Computed values

With rev-vdW-DF2, we obtain for adsorbed N(CH3)2 on the Co/Si-terminated (100) surface of CoSi (slab cell with a surface area of 1.17 nm²) (remark: not checked against measurements; the surface itself rearranges; a forced packing, past saturation) a mean formation energy per adsorbate (6.8 per nm², against CH4(g), NH3(g) and H2(g)) of 2.20 eV.

With r2SCAN meta-GGA, we obtain for an O atom (bonded to 1 In and 3 Zn; 3.05 Å from the defect) at an O vacancy holding one H (charge +1; as H on metal; the missing O was bonded to 1 In and 3 Zn; nearest metals Zn at 1.6 Å, Zn at 2.3 Å, In at 2.3 Å, Zn at 2.9 Å and Zn at 3.6 Å) in non-crystalline In-Zn oxide of metal composition In:Zn = 1:2 (remark: not checked against measurements; a learned potential made the glass; includes a lasting rearrangement of the glass; without the cell's charged background, about 0.2 eV higher per unit of positive charge; with the core hole its sign may differ) an initial-state O 1s binding-energy shift (relative to its element's mean in the defect-free film) of -0.08 eV and an initial-state O 1s binding-energy shift (relative to the same atom without the defect) of -0.10 eV.

With HSE06 hybrid DFT, we obtain for near-interfacial V_O in an amorphous HfO2/In3GaZn2O8 bilayer, both layers amorphous (1.1 Å from interface 1 in a-HfO2, coordinated by 2 Hf and 1 Zn) (remark: one site in one model; one charge is only metastable; a lower structure may be missing; this method missed its lab check) a transition level above valence band of amorphous In3GaZn2O8 (+2/0) of 3.01 eV, a transition level below conduction band of amorphous In3GaZn2O8 (+2/0) of -0.74 eV, a transition level above valence band of amorphous HfO2 (+2/0) of 3.43 eV and a transition level below conduction band of amorphous HfO2 (+2/0) of 2.12 eV.

With r2SCAN+rVV10, we obtain for the etch step *CuBr + *Br → CuBr2(g) (the Cu is an adatom, and takes Br from the terrace) on Cu(100) with 3.9 Br/nm² on the terrace (1.01 nm² slab cell) (remark: not checked against measurements; the open-shell product is less sure) a reaction energy (to the separated products) of 3.82 eV and a desorption energy of the gaseous product of 3.91 eV.

With r2SCAN meta-GGA, we obtain for H trapped at a vacancy of Pt in PtAl2 in Fm-3m (H next to 2 Al) (remark: rough, from a coarse k-mesh) a relaxation volume of -0.9 Å³.

With r2SCAN+rVV10//rev-vdW-DF2, we obtain for the reaction AlFI3* → AlI3* + F* on Al-terminated Al3Ti(110) (remark: this method puts whole depositions too far uphill) a reaction energy (each species adsorbed separately) of -0.46 eV.

Calculations on wurtzite Al0.75Sc0.25N with 16.7% La on the cation sublattice ((0001) layer biaxially strained by 0%, one Al28Sc12La8N48 quasirandom cell, no configurational averaging) with r2SCAN+rVV10 yield an effective coordination number of Al of 3.9, a mean bond length of Al of 1.923 Å, an effective coordination number of La of 4.1, a mean bond length of La of 2.344 Å, an effective coordination number of Sc of 4.0 and a mean bond length of Sc of 2.107 Å.

Calculations on planar-constrained hexagonal h-GaN with 16.7% of the cations replaced by Gd (ε_xx = ε_yy = +3% referred to the wurtzite phase's (0001) plane, one SQS realization, Ga40Gd8N48) with r2SCAN+rVV10 yield an effective coordination number of Ga of 3.4, a mean bond length of Ga of 1.932 Å, an effective coordination number of Gd of 4.5, a mean bond length of Gd of 2.256 Å, an effective coordination number of N of 3.1 and a mean bond length of N of 1.951 Å.